First-principles data

Mg3ZnO4 (R-3m, No. 166); PBEsol; lowest q = 0 optical phonon frequency ν_opt (minus sign if imaginary): 126.2 1/cm; directionally averaged lattice thermal conductivity κL at 300 K: 11.13 W/m·K; κ_lat ⊥ c at 300 K: 13.98 W/m·K; κL along the c axis at 300 K: 5.424 W/m·K; average lattice thermal conductivity of the isotopically pure crystal at 300 K: 11.60 W/m·K
MgAlIn2 (I-4m2, No. 119), biaxial ε∥ = +1.5%, (001) plane; PBEsol; lowest q = 0 optical phonon frequency ν_opt (minus sign if imaginary): 83.93 1/cm
LaPt3Al2 (P6/mmm, No. 191), sheared by +4.5% between the [0001] and [11-20] axes; PBEsol; theoretical energy band gap: 0.00 eV
Rh2ZnIn (P4/mmm, No. 123), biaxial ε∥ = -2%, (110) plane; r2SCAN; volume: 14.5 Å³/atom
BiTeF (P3m1, No. 156), uniaxial [11-20] strain of +1.6%; HSE06+D3; volume: 25.6 Å³/atom
Ba2As (I4/mmm, No. 139), biaxial ε∥ = +3%, (100) plane; MACE-MPA-0 (machine-learned potential) (remark: without LO-TO splitting); ω_max(Γ): 101 1/cm
Ta2Ti2C3 (R3m); r2SCAN+rVV10; mean density of states in a window of roughly ±0.2 eV centred on EF: 0.411 states/eV per atom
MnZnO2 (P-4m2, No. 115); HSE06; volume: 12.7 Å³/atom
SrScAg2 (P4/mmm, No. 123); PBEsol; volume: 23.3 Å³/atom
In2GaAlAs4 (I-42m, No. 121); r2SCAN; lowest q = 0 optical phonon frequency ν_opt (minus sign if imaginary): 69.88 1/cm; directionally averaged lattice thermal conductivity κL at 300 K: 19.81 W/m·K; κ_lat ⊥ c at 300 K: 20.88 W/m·K; κL along the c axis at 300 K: 17.69 W/m·K; average lattice thermal conductivity of the isotopically pure crystal at 300 K: 19.89 W/m·K
AgAuS (P21/m, No. 11), biaxial ε∥ = +1%, (100) plane; r2SCAN+D3(BJ); lattice constant a: 4.067 Å; unit-cell edge length b: 6.017 Å; unit cell dimension c: 5.805 Å; calculated density: 8.476 g/cm3; average distance from each atom to its closest neighbor: 2.400 Å; minimum first-shell distance around Ag: 2.520 Å [experiment: unstrained AgAuS (petrovskaite): density = 9.44 g/cm³ (X-ray density)]
Mg4La2ZnHg3 (Amm2); PBEsol; theoretical energy band gap: 0.00 eV
WZnAl2 (I-4m2, No. 119); SOGGA (remark: without LO-TO splitting); ω_max(Γ): 368 1/cm
SnHf3CGe3 (P3m1, No. 156), constrained to the SnPb3CGe3 lattice; HSE06; mean density of states in a window of roughly ±0.2 eV centred on EF: 0.159 states/eV per atom
BaCdO2 (Pnma, No. 62); r2SCAN; lowest q = 0 optical phonon frequency ν_opt (minus sign if imaginary): 50.57 1/cm; orientationally averaged electronic relative permittivity εr,∞: 4.651; orientationally averaged refractive index in the long-wavelength limit: 2.157
Sc3RbCu2O6 (C2/m, No. 12); HSE06; theoretical energy band gap: 3.84 eV